compound  space group  case  theory  principal ¹⁷O hyperfine value (smallest in size) [MHz]  principal ¹⁷O hyperfine value (middle in size) [MHz]  principal ¹⁷O hyperfine value (largest in size) [MHz]  core-polarization part of the isotropic ¹⁷O hyperfine coupling [MHz]
monoclinic HfO$_{2}$  P2$_{1}$/c, no. 14  hafnium–oxygen divacancy (VHf–VO), charge -3, spin 1/2, on the O site with 3 Hf at a mean 2.08 Å, about C1 symmetry, nucleus: O with 4 Hf at 2.15 to 2.23 Å, 2.23 Å from the atom with the most spin  hybrid DFT (HSE06)  -7.59  -7.74  -12.3  0.91